First-principles data

Compound & Space group & Method & Result \\
\hline
Cu2Ga4As2SeS3 & C2 & r2SCAN & Se–neighbour distance averaged over the 4 closest atoms 2.441 Å; S–neighbour distance averaged over the 4 closest atoms 2.320 Å \\
In$_2$CuLiTe$_2$Se$_2$ & Fmm2 & HSE06 & Se–neighbour distance averaged over the 4 closest atoms 2.577 Å \\
In$_2$Zn$_2$Ag$_2$Se$_5$S & P1 & r2SCAN & Se–neighbour distance averaged over the 4 closest atoms 2.579 Å \\
Hg$_4$Mg$_2$Se$_3$S$_3$ & P1 & HSE06 & Se–neighbour distance averaged over the 4 closest atoms 2.639 Å \\